First-principles data

Calculations on an In atom (with a share of the trapped electrons; neighbours O at 2.15, 2.20, 2.33 and 2.34 Å; nearest metal Ga at 2.62 Å; 2.82 Å from the defect) at interstitial H (charge -1; as a hydroxyl; nearest metals Ga at 2.3 Å, Ga at 2.7 Å, Ga at 2.7 Å, Ga at 2.7 Å and In at 2.8 Å) in a-In-Ga-O (cation ratio In:Ga = 1:5) with HSE06 ΔSCF on r²SCAN geometries (remark: not checked against measurements; a learned potential made the glass; metals trap two of the electrons, and in HSE06 such forms are almost never as stable as charge +1; includes a lasting rearrangement of the glass; without the cell's charged background, about 0.2 eV higher per unit of positive charge) yield a ΔBE(In 3d) relative to the In mean in the defect-free film of -0.31 eV.
Calculations on Lu on Hf's site next to a vacancy of O in monoclinic HfO2 (space group P21/c) (on the O site with 3 Hf neighbours at a mean 2.08 Å, net spin 0 μB at charge +1 and 1 μB at charge 0, in a metastable form at charge 0) with HISS (remark: such values missed their lab check) yield an energy released on relaxing charge state +1 from the equilibrium geometry of charge state 0 to its own of 1.39 eV, a Huang–Rhys factor for lattice relaxation after the charge-state change 0 → +1, evaluated in charge state +1 of 46, an effective vibrational energy ħΩ of the charge +1 state along the +1/0 configuration coordinate of 26 meV, an energy released on relaxing charge state 0 from the equilibrium geometry of charge state +1 to its own of 1.41 eV, a Huang–Rhys factor for lattice relaxation after the charge-state change +1 → 0, evaluated in charge state 0 of 45 and an effective vibrational energy ħΩ of the charge 0 state along the +1/0 configuration coordinate of 27 meV.
With rev-vdW-DF2 + harmonic transition-state theory, we obtain for outward N diffusion at Mo(100) (5.0 N/nm² adlayer (4 per cell), initial state: weakest-bound atom at its most stable site up to 2.15 Å deep, final state: at its most stable surface site, others adsorbed throughout) (remark: not checked against measurements) a log10 k (k in s⁻¹) at 200 °C of 11.6, a log10 k (k in s⁻¹) at 300 °C of 11.9 and a log10 k (k in s⁻¹) at 400 °C of 12.0.
Calculations on the aqueous cleavage of the Ge-N bond of Ge(OH)3-NHGeH3 (a cluster model of germanium oxynitride) by water (3 further explicit waters, in pure water, associative path) with ωB97M-V/C-PCM//B3LYP-D4 (remark: this method missed its lab check; the change with temperature is unreliable) yield a common logarithm of the transition-state theory (TST) rate per bond per second in pure water at 80 °C of 2.9 and a common logarithm of the transition-state theory (TST) rate per bond per second in pure water at 160 °C of 2.9.
Calculations on an N dangling bond (backed by two Si) with added OH near the interface of nitrided SiO2 on Si(001) (2.0 Å from interface 2 on the amorphous SiO2 side) with HSE06 (remark: one site in one model) yield a net magnetic moment (spin only) in charge state 0 of 0.00 μB.
With optB88-vdW on rev-vdW-DF2 geometries, we obtain for an ordered monolayer of the carboxylic acid C12H22O2 (R-COOH → RCOO* + H*, R = undec-10-enyl, H* on a surface anion) on pristine (10-10) face of AlN (2.59 molecules/nm², 2 per cell) (remark: this kind of calculation missed its lab check; such changes were mostly too negative) a ΔWF upon coating (vacuum-level offset, band bending not included) of -1.19 eV.
With LDA, we obtain for antipolar orthorhombic (Pbca) HfO2 with S on 3.12% of the anion sites (fully relaxed Hf32O62S2 supercell) (remark: not checked against measurements) an energy relative to the polar orthorhombic Pca2_1 phase of -25.1 meV per formula unit.
With ωB97M-V/SMD//B3LYP-D4, we obtain for the first saddle point on the reaction path for Cd–Te bond rupture by HF in water-solvated Cd(OH)(H2O)2-TeH (cluster model for CdTe) (3 further explicit waters, etchant at 1 mol/L, a path on which the metal first binds the new group; at this point: Cd-F forms) a Wiberg bond order (WBO) of the cadmium–tellurium bond to the leaving group of 0.43, an IAO charge on the central Cd atom of 1.45 e, a q_IAO(leaving Te) of -0.67 e and a forming-bond Cd–F Wiberg index of 0.04.
With r2SCAN, we obtain for a Si dangling bond (backed by two Si and one Ge) with added F near the interface of SiO2 on Si0.5Ge0.5(001) strained to Si (0.8 Å into the Si0.5Ge0.5 from interface 2) (remark: one site in one model; shallow levels aren't counted; a lower structure may be missing) a q (E_VBM ≤ EF ≤ E_CBM, Si0.5Ge0.5) of 0.00 e.
With r²SCAN+rVV10, we obtain for the reaction Si-H + HCl → Si-Cl + H2 of one molecule with one Si-H bond in silicon-rich hydrogenated amorphous silicon nitride (SiN:H) with 13% H (modelled as Si52N56H16) (at one 1.48 Å bond picked as typical, with the attacked Si bonded to 1 H, 2 N and 1 Si, and the leaving H to 1 Si) (remark: this method missed its lab check on reaction energies; the glass is a bond-switching model) a reaction energy (relative to the gas-phase molecule and pristine glass, by-product in the gas phase, negative if exothermic) of -0.35 eV.
Calculations on the complex formed by a boron substitutional on magnesium and an oxygen-site vacancy in MgO (charge 0, spin 1/2, about Cs symmetry, nucleus: O with 6 Mg at 2.09 to 2.18 Å, 4.55 Å from the atom with the most spin, mean of 2 alike) with HSE06 yield an atomic p spin population ρp (PAW sphere) of 0.006 electrons.
Calculations on an O atom (neighbours Ga at 1.83 Å (which has 4 O), Zn at 1.93 Å (4 O), Zn at 2.03 Å (4 O), Zn at 2.06 Å (3 O); 2.45 Å from the defect) at an O vacancy holding one H (charge +1; as H on metal; the missing O was bonded to 1 Ga and 2 Zn; nearest metals Zn at 1.7 Å, Zn at 1.9 Å, Ga at 2.4 Å, Zn at 2.8 Å and Zn at 2.8 Å) in amorphous Ga-Zn oxide (Ga:Zn = 1:5) with r2SCAN (remark: such values missed their lab check; a learned potential made the glass) yield a ¹⁷O quadrupolar coupling constant C_Q of -2.93 MHz and a ηQ of 0.26.
Calculations on a gold substitutional on titanium in tetragonal SrTiO3 (space group I4/mcm) (M_tot = 0 μ_B at q = -1, M_tot = 1 μ_B at q = -2) with HISS (remark: one charge is never the lowest (negative U); depends on the cell's size; may include a distortion of the host itself) yield a ΔQ (-1/-2) of 3.06 amu^½ Å and a largest atom displacement on changing charge state, -1/-2 of 0.33 Å.
With B3LYP-D4/C-PCM, we obtain for the intermediate in the aqueous cleavage of the Si-Si bond of Si(SiH3)F2-SiH3 (a cluster model of silicon) by HF2⁻ (no further explicit waters, etchant at 1 mol/L, associative path; at this point: adduct) a Si–Si_LG distance (LG: leaving group) of 2.351 Å.
Calculations on the gas-phase dissociation BCl2(NHtBu) → BCl(NHtBu) + Cl with CCSD(T)//ωB97X-D3(BJ) (remark: not checked against measurements) yield a BDE at 0 K of 5.09 eV.
With TASK on r²SCAN geometries, we obtain for tin-doped Si3Ge (P-4m2) containing 1.9×10²⁰ cm⁻³ of substitutional Sn_Si (0.521% of that sublattice) (ordered alloy, periodic neutral dopants, site beside 2 Si and 2 Ge, undoped r2SCAN lattice, site symmetry mm2, no SOC) (remark: not checked against measurements; another form is close in energy, and other methods may prefer it) a v_doped/v_undoped (conduction band velocity, supercell folding corrected, at the filling level for one electron per dopant) of 1, a spectral weight of the unfolded conduction band at the hypothetical EF for n = N_dopant of 100 %, a Sn contribution to the conduction band at the energy reached by filling it with one electron per dopant of 0.5 % and a fraction of the conduction band on the replaced host atom prior to doping, at the filling level for one electron per dopant of 0.4 %.
With RPBE, we obtain for O diffusing along the Σ11 (113)[1-10] STGB of fcc Au (remark: the same calculation in r2SCAN missed its lab check) an energy change on segregation from the lowest-energy site in bulk Au (negative if energetically favourable) of -0.20 eV.
Calculations on a neutral N atom on Si's site in H-covered 3C-SiC(001)-2×1 (1.52 nm² cell) with rev-vdW-DF2//r²SCAN+rVV10 (remark: r2SCAN+rVV10 missed its lab check; includes a rearrangement of the surface; the dopant has lost some of that site's bonds) yield a layer-9-to-top-layer segregation energy, negative values favour segregation of -2.99 eV, a segregation energy from the ninth to the third atomic layer (between the dimer rows), negative if favourable of 0.15 eV and a ΔE_seg (L9 → L3, sub-dimer-row site), <0 favourable of -0.74 eV.
With harmonic transition-state theory on RPBE//rev-vdW-DF2, we obtain for the reaction HfF4* + SiH3* → HfF3* + SiH3F* on Si-terminated HfSi(210) (axes b < c < a) a common logarithm of the rate constant of the forward reaction in s⁻¹ per site, at 200 °C and unit coverages of 3.1, a common logarithm of the rate constant of the forward reaction in s⁻¹ per site, at 300 °C and unit coverages of 4.8, a common logarithm of the rate constant of the forward reaction in s⁻¹ per site, at 400 °C and unit coverages of 6.1 and a common logarithm of the rate constant of the back reaction in s⁻¹ per site, at 300 °C and unit coverages of 8.2.
With RPBE on r²SCAN geometries, we obtain for vacancy-assisted chromium migration in Ni2Al3 (space group P-3m1) (occupying the Ni lattice site, associated with a missing Ni atom) (remark: not checked against measurements) a vacancy–solute binding energy, positive for attraction of 0.33 eV.
With PBEsol on HSE06 geometries, we obtain for the complex formed by a magnesium substitutional on gallium and a manganese substitutional on gallium in GaN (charge -1, spin 2, about Cs symmetry, nucleus: Mg with 4 N at 2.03 to 2.09 Å, part of the defect, 3.13 Å from the atom with the most spin) (remark: the sign means little, as η is near 1) a ²⁵Mg quadrupolar coupling constant CQ of -3.09 MHz.
With LAK on r²SCAN geometries, we obtain for the 48 Zn atoms in amorphous Ga-Zn oxide (Ga:Zn = 1:2) (defect-free, quenched sample 3) (remark: such values missed their lab check; a learned potential made the glass) a mean absolute ⁶⁷Zn quadrupolar coupling constant C_Q over all sites of 21.9 MHz, an average absolute ⁶⁷Zn NQCC (C_Q) across the 38 sites bonded to 4 O atoms of 22.5 MHz and an average absolute ⁶⁷Zn NQCC (C_Q) across the 10 sites bonded to 5 O atoms of 19.8 MHz.
With PBEsol on r²SCAN geometries, we obtain for a single Rh interstitial in amorphous SiO2 containing one OH group for every six Si atoms (q = +2, EF = Eg/2 above the VBM, average of the lowest-energy sites of all cells) (remark: not checked against measurements; the glass is a bond-switching model) a solution energy referenced to bulk Rh of 6.12 eV and a solution energy referenced to the isolated Rh atom of -0.55 eV.
Calculations on the etch step *Ni + *Br → NiBr(g) (the Ni is an adatom, and takes Br from the terrace) on NiAl(110) with 1.1 bromine atoms per square nanometre on the terrace (0.92 nm² surface cell) with rev-vdW-DF2//r²SCAN+rVV10 (remark: not checked against measurements; another form of the site takes a further ligand with no barrier) yield a surface reaction energy before product desorption of -0.36 eV.
With r²SCAN+rVV10 + spin-orbit coupling, we obtain for isolated Cu adatom on an unsupported 1T-SnS2 monolayer (remark: at one charge the adatom has sunk in, nearly as a split interstitial; such values missed their lab check) a transition level ε(2+/+) measured from the VBM of -0.77 eV, a transition level ε(2+/+) measured down from the CBM of 2.73 eV and a CTL (+2/+1) w.r.t. vacuum of -7.88 eV.
With rev-vdW-DF2, we obtain for As substitutional at the Se site of freestanding single-layer 1T-HfSe2 a most stable charge state for EF at midgap of -1 e.
With r²SCAN+rVV10//rev-vdW-DF2, we obtain for the elementary step cyclo[CH2CHCHCHCHCHCHCH]* + O* -> cyclo[CCHCH2CHCHCHCHCH]* + OH* on the Rh(100) surface (remark: the same calculation in rev-vdW-DF2 missed its lab check) an E_act vs. separately adsorbed reactants of 1.11 eV.
Calculations on the F-43m phase of ZnTe with N-for-Te substitution at 6.25% of the Te positions (doping level 1.1×10²¹ cm⁻³) (periodically repeated neutral impurity, at the pure host's r2SCAN+rVV10 lattice constants, SOC not included) with TASK on r²SCAN geometries (remark: not checked against measurements) yield a carrier group velocity at the Fermi surface divided by that of the pristine host band, corrected for the array's zone folding of 0.92, a Bloch spectral weight of the unfolded band at the Fermi level EF of 84 %, a proportion of the band's wavefunction weight on N sites at E = EF of 1.5 % and a host band weight on the substitution site before doping (at the Fermi surface) of 5.1 %.
With DD-r²SCAN, we obtain for a tantalum substitutional on gallium in β-Ga2O3 (Ga site with 6 O ligands, mean bond length 2.00 Å, net spin moment 0 μB when the charge is +2 and 1 μB when it is +1) (remark: the host also self-traps holes; such values missed their lab check) a spectral width of the emission at T = 0 K (h⁺ capture, initial q = +1) of 0.58 eV.
With PBEsol on r²SCAN geometries, we obtain for a vanadium substitutional on tungsten in WC (space group P-6m2) (remark: not checked against measurements) a dissolution energy of V with elemental bulk V and W as reference states of 0.13 eV.
With r2SCAN, we obtain for N on O's site with added H near the interface of amorphous SiO2 on amorphous InGaZnO4 (model 2) (1.5 Å into the amorphous InGaZnO4 from interface 1) (remark: one site in one model; includes a wider rearrangement of the stack; a lower state of another sort isn't counted; an unsure charge correction; the passivant doesn't stay bonded at the defect; a nearby site is lower; its depth differs with its charge; not checked against measurements) an energy to release H to an interstitial site 5.0 Å into amorphous InGaZnO4, Fermi level at the VBM of amorphous InGaZnO4 of -0.18 eV.
Calculations on the reaction Y* + 3 F* + 3 Ga(NMe2)3(g) → Y vacancy + Y(NMe2)3(g) + 3 GaF(NMe2)2(g) at a top Y atom (originally bonded to 3 O and 3 F) on F-terminated bixbyite Y2O3(111) (3.1 F nm⁻²) (1.94 nm² surface cell) with HSE06-D3(BJ)//r²SCAN+rVV10 (remark: r2SCAN+rVV10 missed its lab check on which materials etch) yield an overall reaction energy per atom removed of 10.69 eV.